Calculated properties

## LaZrAs (P4/nmm, no. 129)
GGA-PBEsol results
formation energy from the elements: -1.02 eV per atom

## TaMo5 (P-3m1, no. 164)
GGA-PBEsol results
formation energy from the elements: -0.08 eV per atom

## Ca4Mg (I4/m, no. 87)
r²SCAN results
formation energy from the elements: -0.01 eV per atom

## BaFeRhP2 (I-4m2, no. 119)
GGA-PBEsol results
formation energy from the elements: -0.98 eV per atom

## CoTeS2 (R-3m, no. 166)
r2SCAN+rVV10 results
formation energy from the elements: -0.35 eV per atom

## PtAgCu2 (P4/mmm, no. 123)
PET-OMat-S (machine-learned potential) results
formation energy from the elements: -0.06 eV per atom

## Hg2Zn3S5 (Imm2, no. 44)
PET-OMat-S (machine-learned potential) results
formation energy from the elements: -0.52 eV per atom

## KAuTe (P63/mmc, no. 194)
GGA-PBEsol results
remark: doubtful: it includes the strain energy of another functional's geometry
formation energy from the elements: -0.58 eV per atom

## CaAl2B2O7 (R-3c, no. 167)
r²SCAN results
formation energy from the elements: -3.11 eV per atom

## Pb6S2SeTe3 (C2/m)
GGA-PBEsol results
formation energy from the elements: -0.45 eV per atom

## IrPS3Se (C2/m), sheet, 1 layer
r2SCAN+D3(BJ)-ATM+SOC results
remark: doubtful: it includes the strain energy of another functional's geometry
formation energy from the elements: -0.36 eV per atom

## MoSSe (Pmma, no. 51)
r2SCAN+D3(BJ) results
formation energy from the elements: -0.90 eV per atom

## MgOsO4 (P2/c)
r²SCAN results
remark: doubtful
formation energy from the elements: -1.68 eV per atom

## Hg2Ge2PAs3 (C2, no. 5)
r2SCAN-L results
formation energy from the elements: 0.05 eV per atom

## ZrVN2 (P3m1, no. 156)
r²SCAN results
formation energy from the elements: -1.47 eV per atom

## Ag4CdHgSi2Se2Te6 (Cm)
GGA-PBEsol results
remark: doubtful: it relaxed to a cell whose proportions differ from the given one's by over 8%
formation energy from the elements: -0.13 eV per atom